Q: What does DFT-PBEsol give for the band of the O-H stretch of OH bonded to Hf and Si (one mode per cell) at the reacting site before the step Hf-O-H* + GaMe3 → Hf-O-GaMe2* + CH4 (earlier: HfCl4 binds at O-H and loses Cl as HCl, then H2O replaces the grafted group's Cl with OH, releasing HCl (three times)) on hydroxylated (101) face of α-cristobalite SiO2 with 4.9 OH nm⁻² present as single silanols (1.6 nm² cell)?
A: The average length of the stretching bonds is 0.982 Å.